Task: estimate the HSE06 result for a single oxygen vacancy near the interface between (100)-oriented orthorhombic HfO2 and the amorphous SiO2 beneath it (interface 2, 0.4 Å deep in orthorhombic HfO2, Hf coordination 2) (remark: one site in one model; a metastable level; this method missed its lab check).
Answer: ε(-1/-2) − E_VBM (orthorhombic HfO2) 5.17 eV, (-1/-2) transition level below the conduction band minimum of orthorhombic HfO2 0.86 eV, thermodynamic charge-state transition energy (-1/-2) measured from the valence band top of amorphous SiO2 5.59 eV and trap depth below the conduction band of amorphous SiO2, -1/-2 transition 1.88 eV